When MnMo2Al3 [Cmmm] is calculated with DFT-PBEsol (remark: not the ground state), the net moment is 0.00 μB/atom.
When Sr4Sb2O [I4mm] (-2% uniaxial strain parallel to [001]) is calculated with MN12-SX, the computed smallest direct gap is 1.732 eV.
We ran DFT-r2SCAN on CaSnSb2O8 [Cmmm] and found that its computed smallest direct gap is 1.511 eV.
When HfZrSnSe6 [R3] is calculated with BEEF-vdW, the volume is 28.8 Å³/atom.
We ran r²SCAN+D4 on Cs2K3NaH4Cl2 [C2] and found that its computed smallest direct gap is 2.907 eV.
When Li2AlF6 [P-3m1] is calculated with DFT-HSE06, the lowest optical phonon at the zone centre (negative if imaginary) is 35.84 cm⁻¹.
We ran AM05 on BaCu2P2 [I4/mmm] and found that its density of states within about 0.2 eV of the Fermi level is 0.479 states/eV per atom.
We ran HISS on KAuO [I4/mmm] and found that its elastic constant C13 is 16.61 GPa, its elastic constant C33 is 57.13 GPa, its elastic constant C44 is 9.83 GPa, its Poisson's ratio (Hill average) is 0.303, its longitudinal speed of sound in a polycrystal is 2.943 km/s and its transverse speed of sound in a polycrystal is 1.565 km/s.
When D019 WCo3 (-2% uniaxial strain parallel to [0001]) is calculated with WC, the net moment is 0.20 μB/atom.
When Ni6SnSb [P-6m2] is calculated with HSE12, the longitudinal speed of sound in a polycrystal is 5.375 km/s, the transverse speed of sound in a polycrystal is 2.715 km/s and the elastic Debye temperature is 392.0 K.
When SiC [Ama2] is calculated with optPBE-vdW, the density of states within about 0.4 eV of the Fermi level is 0.168 states/eV per atom.
We ran DFT-HSE06 on V4TiO8 [C2/m] (remark: not the ground state) and found that its largest spin moment on one atom is 1.649 μB.
We ran PET-MAD-S 1.6+D3(BJ) (machine-learned potential) on ScAlN2 [P4/mmm] and found that its volume is 9.8 Å³/atom.
When NbCr2 [Fd-3m] (lattice fixed to that of VCr2) is calculated with MS2, the density of states within about 0.2 eV of the Fermi level is 1.004 states/eV per atom and the largest spin moment on one atom is 0.000 μB.
When SrBe2P2 [P-3m1] is calculated with DFT-r2SCAN, the lattice constant a is 3.816 Å, the lattice constant c is 6.921 Å, the density is 3.188 g/cm³ and the mean distance to the nearest neighbour is 2.386 Å.
When YZrB4 [P6/mmm] (SL with (m, n) = (1, 1)) is calculated with DFT-r2SCAN, the resistivity times mean free path, ρλ (along c) is 15.52 10⁻¹⁶ Ω m².